Computed values

| compound | symmetry | system | theory | remark | surface energy [J/m^2] |
|---|---|---|---|---|---|
| MgMnZn6 | Amm2 | (010) surface, 4.1 Å film | AM05 | doubtful: it includes the strain energy of another functional's geometry | 1.8 |
| BaCdOS (11-20) | #186 | 6.3-Å-thick slab | SevenNet-0 (machine-learned potential) | - | 0.5 |